{"compound": "VAl₂Fe", "space_group": "Fmmm", "method": "MACE-MPA-0 (machine-learned potential)", "atomic volume [Å³ per atom]": 13.3}